Computed values

Calculations on a (001)-oriented surface of tetragonal germanium dioxide (d_slab = 5.8 Å) with HSE06@PBE yield an ionization potential of 9.51 eV. With PET-MAD-S 1.6 (machine-learned potential), we obtain for In3GaAl2P2As4 [P1] a polycrystalline shear modulus in the Voigt-Reuss-Hill approximation of 34.68 GPa, a VRH Young's modulus of 88.11 GPa, a maximum zone-centre phonon frequency ω_max of the modelled cell of 388.9 cm^-1 and a ΔE_mix vs. Cm In2AlPAs2 and Cm Ga2AlPAs2 of 5.906 meV per atom. Calculations on an atomically thin sheet of Ge2SiH (chlorine replacing the outermost hydrogen) with HSE06 yield an E_vac − E_CBM of 4.80 eV. With PBE+D3(BJ), we obtain for an atomically thin sheet of TaSn2S5Se [Cm] (number of layers: 2) a DOS near EF (about ±0.2 eV) of 0.202 states/eV per atom.